| Crystal | Symmetry | System | Method | Remark | Result |
|---|---|---|---|---|---|
| gadolinium-doped ZrO₂ in the polar Pca2_1 phase, Gd on 6.25% of cation sites with compensating V_O on 1.56% of O sites | - | uniform switching with polar-spacer interchange, (111) film, ε_biax = +1%, one quasirandom Zr₃₀Gd₂O₆₃ cell | r2SCAN+rVV10 | this method missed its lab check; real films switch at far lower fields | intrinsic coercive field from max. dE/dP along the path, forward switching 4.4 MV/cm; backward-switching intrinsic E_c, from the steepest gradient of the energy–polarization path 5.1 MV/cm |
| MFM capacitor of tetragonal (P4mm) KNbO₃ (001) with its VN(001) top and bottom electrodes shorted | - | 17 cation planes thick, ending in NbO2, rock-salt VN strained to fit the film, abrupt single-domain model, at the interface that the polarization points toward | r2SCAN+rVV10 | not checked against measurements | density of atomic contacts across the interface between film-side Nb and electrode-side V 25.4 per nm²; shortest Nb(film)–V(electrode) distance 2.83 Å; average Nb(film)–V(electrode) contact distance 2.83 Å |
| TiNiSi-type AlPdY | - | r2SCAN-optimized geometry with lattice parameters b < a < c | r2SCAN + Boltzmann transport with a constant mean free path | this method missed its lab check; the bands' parts of the mean Hall coefficient nearly cancel, so unequal scattering could change even its sign | apparent carrier conc. n_Hall at 295 K (from magnitude of avg. R_H) 4.02 ×10²² cm⁻³; Hall mobility per nm of mean free path at 295 K 0.797 cm²/Vs |
| tetragonal P42/nmc ZrO₂ with Gd and Ta substituting 3.12% and 3.12% of the cations, respectively | - | σ = 0, single SQS configuration, Zr₃₀GdTaO₆₄ | PBEsol | the same calculation in r2SCAN+rVV10 missed its lab check | relative energy with respect to the ferroelectric Pca2_1 phase 23.2 meV per formula unit |
| alpha-aluminum trifluoride | - | substitutional B impurity at the Al site | DD-RSH-CAM | the host's gap may be too wide | (-/2-) defect level above the top of the valence band 14.94 eV; (-/2-) defect level below the bottom of the conduction band 0.58 eV |
| amorphous InGaZnO4 of low density (5.24 g/cm³) | - | O atom (bonded to 2 Ga and 1 Zn; 2.72 Å from the defect) at interstitial H (charge +1; as a hydroxyl; nearest metals In at 2.6 Å, In at 2.7 Å, Ga at 3.0 Å, Ga at 3.1 Å and Zn at 3.1 Å) | r2SCAN | not checked against measurements; a learned potential made the glass; without the cell's charged background, about 0.2 eV higher per unit of positive charge; with the core hole its sign may differ | initial-state O 1s binding energy relative to the average for oxygen in the defect-free film 0.16 eV; initial-state ΔBE(O 1s) vs. the same atom without the defect 0.35 eV |
| Ru (0001), bare | - | reaction [C5H6O2]H* + Ta(NMe2)5 → [C5H6O2]Ta(NMe2)4* + HNMe2 (Ta(NMe2)5 = pentakis(dimethylamido)tantalum) at a full inhibitor layer of acetylacetone (enol) (bound by Hacac → C5H7O2* + ½ H2; 2.5 per nm²), cell footprint 1.57 nm², gas pressure set to 10 Pa | transition-state theory on optB88-vdW//r2SCAN+rVV10 | not checked against measurements; with estimated vibrations | activation energy from the local Arrhenius slope for gaseous product desorption at 250 °C 0.75 eV; log10(k_des/s⁻¹) of the gaseous product at 250 °C 9.9 |
| NH₃/Rh(111) | - | 1.01 nm² surface supercell | r2SCAN+rVV10//rev-vdW-DF2 | the slab's lower magnetic state isn't used | mean adsorption energy per adsorbate at 1.0 per nm² (negative values mean binding) -1.26 eV; mean adsorption energy per adsorbate at 2.0 per nm² (negative values mean binding) -1.17 eV; mean adsorption energy per adsorbate at 3.0 per nm² (negative values mean binding) -1.10 eV; mean adsorption energy per adsorbate at 4.0 per nm² (negative values mean binding) -1.04 eV; mean adsorption energy per adsorbate at 5.0 per nm² (negative values mean binding) -0.90 eV; mean adsorption energy per adsorbate at 6.0 per nm² (negative values mean binding) -0.82 eV |
| the reaction Ru(dmbd)(CO)2* → Ru(dmbd)(CO)* + CO* on Ru/Si-terminated CsCl-type RuSi(110) | - | dmbd: 2,3-dimethylbutadiene | harmonic transition-state theory on RPBE//rev-vdW-DF2 | - | log10 k_f(200 °C) in s⁻¹ 10.7; log10 k_f(300 °C) in s⁻¹ 11.0; log10 k_f(400 °C) in s⁻¹ 11.3; 300 °C reverse rate constant per site at unit coverages, log10(k/s⁻¹) 4.2 |
| clean Si(100)-p(2×2) surface with asymmetric dimers | - | I atom (bonded to Si; one of 3 alike) of intact adsorbed SiI4, areal coverage of 0.85 per square nanometer | r2SCAN on r2SCAN+rVV10 geometries | at best metastable, as a reacted form is lower; less sure, as electrons probably drifted into a level that the hole pulls down | atoms-in-molecules (AIM) charge on I with the core vacancy present and its charge counted 0.05 e; increase in the adsorbate's Bader electron population with the core hole (an overestimate of the charge transfer) 0.39 |
| wurtzite GaN | P63mc | Al on Ga's site next to a vacancy of Ga, charge -2, spin 1/2, about C1 symmetry, nucleus: Ga with 4 N at 1.92 to 1.97 Å, 1.92 Å from the atom with the most spin | PBEsol on HSE06 geometries | the isotropic part lacks core polarization | gallium-69 contact hyperfine constant -76.2 MHz; ⁶⁹Ga anisotropic hyperfine parameter b (A∥ = a + 2b) 1.11 MHz |
| a bilayer of WSSe (Se-W-S from the bottom) on MoSe2 in AbA BcB stacking | - | sites lettered from the bottom, anions in capitals, strained to a common lattice | LDA | not checked against measurements | vdW gap d_vdW (atomic plane to atomic plane) 3.099 Å; potential step ΔV (upper minus lower vacuum) -707.2 mV; interlayer C-mode frequency (rigid-layer approximation) 18.0 cm⁻¹; interlayer breathing mode of rigid layers 28.0 cm⁻¹ |
| the gas-phase dissociative electron attachment e⁻ + MoCl5(OH) → MoCl5⁻ + OH | - | - | r2SCAN-D4//ωB97X-D3(BJ) | not checked against measurements | 0 K thermochemical limit for the reaction -1.66 eV |
| gas-phase dissociative electron attachment e⁻ + Co(MeCp)(CO) → Co(MeCp)⁻ + CO | - | - | PBE0-D3(BJ)//ωB97X-D3(BJ) | not checked against measurements | 0 K thermochemical limit for the reaction 1.39 eV |
| IrAl | Pm-3m | free-standing 1.85 nm diameter [100] nanowire, 60 atoms per repeat, as Al30Ir30 | r2SCAN | - | average bond length change upon relaxation from the ideal cut -0.3 %; greatest width of the nanowire between atomic centres 17.8 Å |
| β-silicon nitride | P6₃/m, hexagonal | substitutional Ti impurity at the Si site, charge -2, spin 1, about Cs symmetry, nucleus: N with 3 Si at 1.72 to 1.76 Å, 3.25 Å from the atom with the most spin | HSE06 | - | smallest-magnitude principal value of the ¹⁴N hyperfine tensor 4.22 MHz; intermediate-magnitude principal value of the ¹⁴N hyperfine tensor 4.28 MHz; ¹⁴N hyperfine A-tensor eigenvalue with the largest absolute value 5.35 MHz; core polarisation term of the ¹⁴N isotropic HFCC -0.12 MHz |
| HfO₂:Si (6.25 cat%) in the monoclinic P21/c phase | - | Hf₃₀Si₂O₆₄ SQS supercell, one configuration, matched to the polar phase's (001) plane at -1% biaxial strain, own lowest-energy orientation | r2SCAN+rVV10 | the monoclinic phase is strongly distorted | mean BEC of Si 4.09 e; mean BEC of Hf 5.13 e; mean BEC of O -2.53 e |
| MoO2(CH3)I adsorbed on Mo(110) | - | - | rev-vdW-DF2 | - | Bader charge on the adsorbate (net) -2.24 e; work function change upon adsorption at one adsorbate per 1.12 nm² -0.62 eV; largest harmonic frequency of the adsorbed species 2969 cm⁻¹ |
| bulk SiGe (F-43m) in which 3.12% of the germanium sites are occupied by thallium (impurity density 7.3×10²⁰ cm⁻³) | - | ordered alloy supercell, periodic charge-neutral doping, pristine r2SCAN lattice constants, SOC not included | HSE06 on r2SCAN geometries | not checked against measurements | E_V − E_F (undoped host with the same number of holes in jellium) 0.295 eV |
| chlorine-passivated germanium (111) surface | - | reaction Ge2H6(g) + Cl* → GeH3* + GeH3Cl(g) (exchange with a surface group; the two bonds swap partners) at a surface Ge atom, surface cell area 1.25 nm² | r2SCAN+rVV10 | - | ZPE contribution to the overall reaction energy, with reactants and products both at infinite separation 0.02 eV |
| the gas-phase reaction Rh(allyl)(chd) + H2 → RhH(chd) + propene | - | chd: 1,3-cyclohexadiene | r2SCAN-D4//PBE0-D3(BJ) | not checked against measurements | reaction enthalpy change, ΔH_rxn (298 K) 124.7 kJ/mol |
| dissociation of gas-phase RuF₂(OH)⁺ into RuF(OH)⁺ and F | - | - | ωB97M-V//ωB97X-D3(BJ) | not checked against measurements; a ground state's spin is unsure | 0 K dissociation energy 3.18 eV |
| In-Ga-Zn oxide (amorphous, 5:1:6 metal atomic ratio) | - | O atom (bonded to 1 In and 3 Zn at 2.02 to 2.16 Å), undefected host, quenched structure no. 4 | HSE06 on r2SCAN geometries | such values missed their lab check; a learned potential made the glass | NQCC C_Q for ¹⁷O 3.60 MHz |
| amorphous indium-gallium oxide (2:1 In:Ga) | - | In atom (bonded to 6 O at 2.10 to 2.29 Å), undefected host, quenched structure no. 2 | r2SCAN | such values missed their lab check, which had only other elements; a learned potential made the glass; the sign means little, as η is near 1 | quadrupole coupling constant C_Q of ¹¹⁵In 132 MHz; asymmetry η_Q of the quadrupole coupling tensor 0.97 |
| Ge–Pd pair (neutral atoms, isolated) | - | lowest-energy spin-unrestricted solution found | scalar-relativistic r2SCAN | - | net number of unpaired electrons at 0.3 Å 2; net number of unpaired electrons at 0.35 Å 0.00; net number of unpaired electrons at 0.4 Å 0.00; net number of unpaired electrons at 0.45 Å 0.00; net number of unpaired electrons at 0.5 Å 2; net number of unpaired electrons at 0.6 Å 2 |
| bixbyite In2O3 | Ia-3 | F on O's site next to N on O's site, in its lowest form at each charge | r2SCAN | the supercell may bias an open shell's anisotropy; not checked against measurements | lowest principal value of the force dipole tensor at defect charge q = +1, Fermi level at the top of the valence band (positive when it dilates the crystal) 3.4 eV; intermediate principal value of the elastic dipole tensor (positive = expansive) for charge state +1, Fermi level at the VBM 3.9 eV; largest principal elastic dipole component, q = +1, Fermi level referenced to and set at the VBM (positive sign for lattice dilation) 7.3 eV |
| gaseous C2H5F | - | name: fluoroethane | CCSD(T)//ωB97X-D3(BJ) | - | vertical IP 12.65 eV; IE_ad 11.48 eV |
| acidic hydrolysis of Si(OH)₂F-F with H₃O⁺ in aqueous solution (Si–F bond scission) | - | associative attack at 1 molar etchant, with 3 more water molecules included explicitly | PBE0-D3(BJ)/SMD//B3LYP-D4 | this method missed its lab check; probably too high, as the hydronium must stay beside the bond | relative free energy of the product complex (PC) at 25 °C, with the sum of the isolated reactants set to zero 53.5 kJ/mol |
| reaction SF₄Br(g) → SF₄(g) + Br(g) | - | - | PBE0-D3(BJ)//ωB97X-D3(BJ) | not checked against measurements; a species has a lower, rearranged form; the neutral has a lower form | BDE at 0 K -0.52 eV |
| C54-titanium disilicide | - | diffusion of the Mn(Ti)-v(Ti) complex, path: the lowest for long-range travel along one line | r2SCAN | a rival form or path lies close; not checked against measurements | lowest principal value of the elastic dipole difference, saddle point minus orientation-averaged ground state (positive = expansive) -1.2 eV; intermediate principal component of the activation elastic dipole, saddle point minus orientation-averaged ground state (positive if it expands the crystal) 9.8 eV; largest eigenvalue of ΔP_ij = P_ij(saddle) − ⟨P_ij(ground state)⟩ averaged over orientations (positive for lattice expansion) 17.7 eV |
| N dangling bond (backed by three Al) with O in place of the N near the interface of Al2O3 on Al0.25Ga0.75N(0001) | - | in the Al₀.₂₅Ga₀.₇₅N, 1.3 Å away from interface 2 with Al₂O₃, nitrogen face (000-1) | HSE06 | one site in one model | total spin moment in charge state 0 0.00 μ_B; nearest-neighbor distance of the O atom, to Al, charge state 0 1.847 Å; atomic charge of O in the intrinsic atomic orbital basis, charge state 0 -0.86 e |
| gaseous SiH3(OiPr) | - | name: isopropoxysilane | ωB97M-V//ωB97X-D3(BJ) | not checked against measurements | vertical IP 10.25 eV; IE_ad 9.67 eV |